First-principles data

Within harmonic transition-state theory on optB88-vdW//rev-vdW-DF2, SiF(CH3)2(a) → SiFCH3(a) + CH3(a) on the iridium (111) surface (remark: the same calculation in rev-vdW-DF2 missed its lab check on barriers) is found to have a log10 of the forward rate coefficient in s⁻¹ at 200 °C of 7.9, a log10 of the forward rate coefficient in s⁻¹ at 300 °C of 8.6, a log10 of the forward rate coefficient in s⁻¹ at 400 °C of 9.1 and a base-10 logarithm of the per-site reverse rate constant in s⁻¹ at 300 °C and unit coverages of 4.7.

Within transition-state theory on r²SCAN+rVV10, the reaction O-H* + Hf(NMe2)4 → O-Hf(NMe2)3* + HNMe2 (Hf(NMe2)4 = tetrakis(dimethylamido)hafnium) at a full inhibitor layer of butanethiol (bound by BuSH + OH* → C4H9S* + H2O; 5.2 per nm²), less one molecule per cell, on amorphous InGaZnO4 with 6.9×10¹⁴ OH/cm² (1.16 nm² supercell, gas pressure 10 Pa) (remark: not checked against measurements; a surface atom is drawn up, over an unknown barrier; an unconfirmed saddle; one patch of a glass that a learned potential made; the slab has a lower form; with estimated vibrations) is found to have a log10 of net reaction events per site per second at 150 °C, disregarding competing reactions of -14.4, a log10 of net reaction events per site per second at 250 °C, disregarding competing reactions of -12.6 and a log10 of net reaction events per site per second at 350 °C, disregarding competing reactions of -11.4.

Within ωB97M-V//ωB97X-D3(BJ), SOCl⁻ formation by electron attachment to gas-phase SO2Cl with loss of a neutral oxygen atom (remark: not checked against measurements; a ground state's spin is unsure) is found to have a 0 K thermochemical threshold energy of 1.76 eV.

a free pair of neutral molybdenum and antimony atoms (head-on impact, CM-frame energies, lowest electronic state obtained) was studied in scalar-relativistic MP2 (remark: not checked against measurements; less sure, as one determinant describes the pair poorly), where its turning-point distance for a collision energy of 10 eV equals 1.755 Å and its turning-point distance for a collision energy of 30 eV equals 1.520 Å.